First-principles data

tetragonal ordered Hf₀.₅Zr₀.₅O₂ (P4̄m2, tetragonal)
functional: LAK
remark: doubtful: it includes the strain energy of another functional's geometry
relative energy vs. Pmmn ordering: 0.042 meV atom⁻¹